| compound | symmetry | theory | formation energy [eV per atom] |
|---|---|---|---|
| YPdPtIn | P63mc | DFT (r2SCAN) | -0.99 |
| Cu2AuSi | #62 | DFT (r2SCAN) | 0.00 |
| Sr2CdBiSb | #36 | r2SCAN+rVV10 | -0.96 |
| LiSrAcS3 | #11 | r2SCAN+rVV10 | -2.19 |
| Rb3Mg2I2Br5 | #139 | r2SCAN+rVV10 | -1.77 |
| BaAgCr2O8 | #2 | DFT (r2SCAN) | -1.87 |
| Ti2V4Fe3C3 | #15 | DFT (r2SCAN) | -0.43 |
| Ba2MnNpS5 | #36 | r2SCAN+rVV10 | -2.00 |